Calculations on surface-bound CH₃NH on aluminum-terminated NiAl(100) with r2SCAN+rVV10//rev-vdW-DF2 (remark: the same calculation in rev-vdW-DF2 missed its lab check) yield a formation energy (against CH4(g), NH3(g) and H2(g)) of -0.78 eV.

With DFT-r2SCAN, we obtain for interstitial O near the a-La₂O₃/a-SiO₂ interface (5.3 Å from interface 1 inside amorphous La₂O₃, coordinated by 3 La + 1 O in the +2 charge state and by 4 La in the -2 state, Fermi level at the a-La₂O₃ valence-band maximum, isolated O₂ molecule as reference) (remark: one site in one model; not checked against measurements) a formation energy (charge +2) of -1.62 eV, a formation energy (charge +1) of -0.53 eV and a formation energy (charge 0) of -0.39 eV.

With DFT-r2SCAN, we obtain for near-interface V_O, SiO₂ on Si-strained Si₀.₅Ge₀.₅(001) (interface 1, 0.4 Å into a-SiO₂, site CN = 2 (Si), εF at VBM of Si₀.₅Ge₀.₅, μ set by the O₂ molecule) (remark: one site in one model; not checked against measurements) a formation energy (charge +2) of 8.51 eV, a formation energy (charge +1) of 8.15 eV and a formation energy (charge 0) of 5.03 eV.

Calculations on amorphous indium gallium zinc oxide (In:Ga:Zn = 10:1:1 in atomic ratio) with interstitial oxygen (site that relaxes to a peroxide ion in charge state 0, with one O bonded to In at 2.23 and 2.25 Å and the second O to Zn at 1.97 Å and In at 2.26 and 2.41 Å, EF = E_CBM, μ referenced to ½O₂) with DD-PBE0 (remark: a learned potential made the glass; not checked against measurements, and a related check on crystals missed; one site in one model) yield a formation energy (charge -2) of -0.51 eV.

With rev-vdW-DF2, we obtain for CH₃C(O)CHC(CH₂)O adsorbate on the Si-terminated (011) surface of PtSi (axis setting b < a < c) precovered with 15.8 Si atoms per nm² (supercell area of 1.58 nm²) (remark: this method missed its lab check on clean surfaces; the surface itself rearranges; the layer rearranges into a higher form than its reference, and a lower one may exist; the search may have missed a lower arrangement of the layer) a formation energy (against CH4(g), H2O(g) and H2(g)) of 3.85 eV and a change in adsorption energy from the clean surface (positive if weaker) of 0.44 eV.

With rev-vdW-DF2, we obtain for adsorbed CH₃C(O)CHC(CH₂)O on θ-CuAl₂(101) with mixed Al/Cu termination (remark: this method missed its lab check) a formation energy (against CH4(g), H2O(g) and H2(g)) of 3.72 eV.

With RPBE//rev-vdW-DF2, we obtain for C2H5 adsorbed on Ru(0001) precovered with 4.9 C2H5 per nm² (1.02 nm² cell) (remark: the same calculation in rev-vdW-DF2 missed its lab check on clean surfaces; the layer has a lower arrangement that the search missed) a formation energy (against CH4(g) and H2(g)) of 2.37 eV and a change in adsorption energy from the clean surface (positive if weaker) of 0.73 eV.

Calculations on BH₂ adsorbed on N(CH₃)₂-precovered Mo(110) with 4.5 N(CH₃)₂ per nm² (supercell area of 1.12 nm²) with optB88-vdW//rev-vdW-DF2 (remark: the same calculation in rev-vdW-DF2 missed its lab check on clean surfaces; the layer rearranges into a higher form than its reference, and a lower one may exist) yield a formation energy (against BH3(g) and H2(g)) of -1.69 eV and a change in adsorption energy from the clean surface (positive if weaker) of 0.62 eV.

Calculations on a SiH₂CH₃ surface species on the mixed Ni–Si termination of NiSi(111) with cyclopentadienyl (Cp) preadsorbed at an areal density of 1.9 nm⁻² (supercell area of 1.54 nm²) with rev-vdW-DF2 (remark: this method missed its lab check on clean surfaces) yield a formation energy (against CH4(g), SiH4(g) and H2(g)) of -0.73 eV.

Calculations on interstitial H near the Si(111)/Si₃N₄ interface (0.8 Å into amorphous Si₃N₄ from interface 2, bonded to 1 N at charge +1 and to 1 Si at charge -1, EF at the Si VBM, H₂ molecule reference) with DFT-HSE06 (remark: one site in one model; not checked against measurements) yield a formation energy (charge +1) of -0.12 eV and a formation energy (charge -1) of 1.30 eV.

Calculations on a Ge vacancy near the interface of GeO2 on Ge(001) (5.1 Å into the Ge from interface 1, at a site bonded to 4 Ge, Fermi level at the VBM of Ge, against Ge) with HISS (remark: one site in one model; not converged with the cell's size; not checked against measurements) yield a formation energy (charge +1) of 3.65 eV, a formation energy (charge 0) of 3.47 eV, a formation energy (charge -1) of 3.84 eV, a formation energy (charge -2) of 4.31 eV and a formation energy (charge -3) of 5.29 eV.

Calculations on interstitial O near the interface of SiO2 on 4H-SiC(1-100) (0.1 Å into the amorphous SiO2 from interface 2, bonded to 3 Si at charge +2, bonded to 2 Si at charge -2, Fermi level at the VBM of 4H-SiC, against O2 molecules) with HISS (remark: one site in one model; includes a wider rearrangement of the stack; the defect moves or rebonds away from this site; not checked against measurements) yield a formation energy (charge +1) of -3.03 eV.

With optB88-vdW//rev-vdW-DF2, we obtain for Ir(PF₃)₄ on N/Ir(111) at an N precoverage of 3.7 atoms/nm² (supercell area of 1.61 nm²) (remark: the same calculation in rev-vdW-DF2 missed its lab check on clean surfaces; an adsorbed state may be short-lived) a formation energy (against Ir(s), HF(g), PH3(g) and H2(g)) of -9.17 eV.

Calculations on CH₃CHCH₃ on η2-CuAl(001) with mixed Al/Cu termination (cell axes ordered b < c < a) with RPBE//rev-vdW-DF2 (remark: the same calculation in rev-vdW-DF2 missed its lab check) yield a formation energy (against CH4(g) and H2(g)) of 2.12 eV.

With HISS, we obtain for In-site As near the HfO₂/InAs(001) interface with indium-terminated InAs (0.9 Å into the InAs from interface 2, the lower cation-terminated (001) face of InAs against HfO2, at a site bonded to 2 As + 2 O, Fermi level at the VBM of InAs, against grey As and tetragonal In) (remark: one site in one model; a hybrid's energy for a metal is a doubtful reference; not checked against measurements) a formation energy (charge +2) of -0.11 eV, a formation energy (charge +1) of 0.83 eV and a formation energy (charge 0) of 1.57 eV.

With DFT-r2SCAN, we obtain for a Ga vacancy near the interface of Si3N4 on the polar faces of Al0.25Ga0.75N (3.2 Å into the Al0.25Ga0.75N from interface 1, the metal face, (0001), of Al0.25Ga0.75N against Si3N4, at a site bonded to 4 N, Fermi level at the VBM of Al0.25Ga0.75N, against α-Ga) (remark: one site in one model; the defect moves or rebonds away from this site; not checked against measurements) a formation energy (charge +3) of 6.25 eV.